Computed values

compound & functional & remark & reaction energy with each species adsorbed separately [eV] \\
\hline
reaction Ir(CH2CHCHCH2)(Cp)* + O* → Ir(cyclo[CCHCHCHCH])(CH2CHCHCH2)* + OH* on Ir(111) & RPBE//rev-vdW-DF2 & this method puts whole depositions too far uphill & -1.52 \\